{"formula": "Cd5ZnSTe5", "sg": "P3m1", "case": "neutral Cd vacancy (site 4 of 5), 36-atom cell", "xc": "GAM", "remark": "doubtful: the moment doesn't fit the electron count, so bands are partly filled on this k-mesh", "net spin magnetisation per cell [Bohr magnetons]": 0.716, "largest atomic spin magnetic moment [Bohr magnetons]": 0.054}
{"formula": "CoNi", "sg": "Pnma", "case": "(001) surface, 9.9 Å film", "xc": "HSE03", "remark": "doubtful", "work function [eV]": 4.31}
{"formula": "MgHg4Te5", "sg": "R3m", "xc": "SevenNet-l3i5 (machine-learned potential)", "C44 [GPa]": 10.28, "Poisson's ratio νH in the Hill approximation": 0.341, "polycrystalline longitudinal elastic wave velocity vl [km/s]": 2.712, "shear sound speed (polycrystalline) [km/s]": 1.334, "Debye characteristic temperature from elastic data [K]": 134.3}
{"formula": "Cu3AlS4", "sg": "I-42m", "xc": "LDA", "density of states within about 0.4 eV of the Fermi energy [states/eV per atom]": 0.601}
{"formula": "La4Sc", "sg": "I4/mmm", "xc": "OFR2", "density of states within about 0.2 eV of the Fermi energy [states/eV per atom]": 1.565}
{"formula": "PdNi3Se6", "sg": "R3", "case": "neutral Ni vacancy (site 3 of 3), 30-atom cell", "xc": "HSE12s", "density of states within about 0.4 eV of the Fermi energy [states/eV per atom]": 0.427}
{"formula": "YZn2Ga2", "sg": "P4/nmm", "xc": "r²SCAN", "mean atomic volume [Å³/atom]": 17.9}
{"formula": "AgH3NBr(010)", "sg": "P21/m", "case": "11.8 Å film", "xc": "HSE", "slab thickness between the outermost nuclei [angstrom]": 11.09, "minimum nearest-neighbour distance [angstrom]": 1.012}
{"formula": "CuAl2O4 (copper aluminate)", "sg": "I41/amd", "case": "Si substitutional on Al (Si_Al), 1 in 8", "xc": "SOGGA11", "density of states within about 0.4 eV of the Fermi energy [states/eV per atom]": 0.475, "spin polarization near the Fermi level [%]": -72.00, "net spin magnetisation per cell [Bohr magnetons]": 2.999, "largest atomic spin magnetic moment [Bohr magnetons]": 0.571}
{"formula": "CuNi2TeO6", "sg": "R3", "xc": "r²SCAN", "remark": "doubtful: the cell's symmetry or starting geometry may have kept it from a lower structure", "spin polarization near the Fermi level [%]": -93.62}
{"formula": "RuRhCoAl(11-20)", "sg": "P3m1", "case": "4.1 Å film", "xc": "LDA", "work function [eV]": 4.59}
{"formula": "Al6Ge5", "sg": "R-3c", "case": "Cr substitutional on Al (Cr_Al), 1 in 24", "xc": "MACE-MPA-0 (machine-learned potential)", "ΔE_sub [eV]": 1.18}
{"formula": "CrRh", "sg": "Cmmm", "case": "(100) surface, 8.6 Å film", "xc": "r²SCAN", "E_surf [J m-2]": 2.97}
{"formula": "InAl3P4", "sg": "Cm", "case": "Ga substituting for Al (site 3 of 3), 1 in 18", "xc": "HSE", "theoretical widest band gap in the vicinity of the Fermi level [eV]": 2.374, "theoretical E_gap (HOMO-LUMO) [eV]": 2.374}
{"formula": "Sn2PbCdS4", "sg": "P4/mmm", "xc": "GGA-PBEsol", "mean atomic volume [Å³/atom]": 23.2}
{"formula": "MgYZn4", "sg": "P6/mmm", "xc": "r²SCAN", "density of states within about 0.4 eV of the Fermi energy [states/eV per atom]": 0.445}
{"formula": "ordered Sn0.125Ge0.125Si0.75", "sg": "Pmm2", "case": "neutral Sn-site vacancy (V_Sn), 32-atom cell", "xc": "LAK", "largest atomic spin magnetic moment [Bohr magnetons]": 0.012}
{"formula": "In3Al3P5Sb", "sg": "P3m1", "case": "Ge substitutional on Al (Ge_Al) (site 2 of 3), 1 in 12", "xc": "GGA-PBEsol", "density of states within about 0.4 eV of the Fermi energy [states/eV per atom]": 0.108}
{"formula": "ordered MoVS2.5Se1.5", "sg": "Pm", "xc": "PBEsol+DMFT", "largest persistent d-electron local moment in the paramagnet [Bohr magnetons]": 0.327, "highest instantaneous on-site magnetic moment of the d electrons [Bohr magnetons]": 1.816}
{"formula": "CrMnIrSi(110)", "sg": "F-43m", "case": "4.1 Å film", "xc": "PBEsol+SOC", "density of states within about 0.2 eV of the Fermi energy [states/eV per atom]": 1.032, "largest atomic spin magnetic moment [Bohr magnetons]": 3.760, "largest orbital moment magnitude on any atom [Bohr magnetons]": 0.032}
{"formula": "Mg2Nb2O7(110)", "sg": "C2/m", "case": "15.5 Å film", "xc": "HSEsol", "theoretical Eg^dir [eV]": 4.699}
{"formula": "TiRh3", "sg": "Pm-3m", "case": "(111) surface, 8.8 Å film", "xc": "HSE", "theoretical E_gap [eV]": 0.00, "experiment": "bulk TiRh3 (Pm-3m): band gap 0 eV (a metal, no gap)"}
{"formula": "Ba2AuTe2F2", "sg": "P-4m2", "xc": "OFR2", "density of states within about 0.4 eV of the Fermi energy [states/eV per atom]": 0.442}
{"formula": "AgPSe(100)", "sg": "Pnma", "case": "12.3 Å film", "xc": "r2SCAN+SOC", "density of states within about 0.2 eV of the Fermi energy [states/eV per atom]": 0.143}